| Compound | Space group | System | Functional | Remark | Result |
|---|---|---|---|---|---|
| LaO12Sb5 | R-3m | (0001)-plane biaxial strain: +1.5% | DFT-PBEsol | doubtful | electron band mass 1.43 m_0 |
| ordered PtS0.5Se1.5 | P3m1 | - | rev-vdW-DF2 | doubtful | DOS within ~0.2 eV of EF 0.146 states/eV per atom |